DFT results

compound  symmetry  system  functional  remark  electron affinity (EA) [eV]
La3CuO6(001) surface  P2/m  half a layer of LaO2 termination above La, from the bulk band edges  HSE06  -  3.74
half-Heusler TiIrSb  F-43m  (100) surface, ending in half a plane of Ir over TiSb, from the bulk band edges  HSE06  -  3.03
Ca2ScSbO6  P21/c  (001) surface, ending in Ca2O2 over 2 O, from the bulk band edges  r²SCAN  -  0.46
Y2NiAlO6(010) surface  P2_1/c  O termination above O and Y, from the bulk band edges  HSE06  -  4.85
Ba3(BO3)P  P63/mmc  (0001) surface, ending in half a plane of P over Ba, from the bulk band edges  r²SCAN  -  2.53
BaMgSi(001) surface  Pnma  Ba termination above Si, from the bulk band edges  HSE06  The ionisation energy lies outside the usual range, so it may be wrong  0.92
Cd2TeSe(11-20) surface  R3m  Cd2TeSe termination above Cd2TeSe, from the bulk band edges  r2SCAN+rVV10  -  4.84
copper(II) triflate(111) surface  P-1  CS termination above OF, from the bulk band edges  HSE06  -  4.32
GaO  Imm2  (010) surface, ending in Ga over 2 O, from the bulk band edges  r²SCAN  -  4.13
scandium(III) telluride(001) surface  Immm  half a layer of Te termination above Sc, from the bulk band edges  HSE06  -  5.02
Ba3Y2WO9  P-3m1  (01-11) surface, ending in Y2WO6 over O, from the bulk band edges  HSE06  -  1.65
C8H10BaN2O7(111) surface  C2/c  2 H (out of CH4O2) termination above O, half a layer of H, CH2O2 (out of CH4O2) and H, from the bulk band edges  r2SCAN+rVV10  -  2.21
layered LiRhO2  R-3m  (0001) surface, ending in half a plane of Li over O, from the bulk band edges  r²SCAN  -  0.91
RbBaMnO4(210) surface  Pnma  O termination above O, from the bulk band edges  HSE06  -  2.47
Pb3O4  P42/mbc  (110) surface, ending in Pb over O, from the bulk band edges  HSE06  -  3.25
In4As3P(010) surface  Pmm2  InAs termination above InP, from the bulk band edges  r2SCAN+rVV10  -  4.80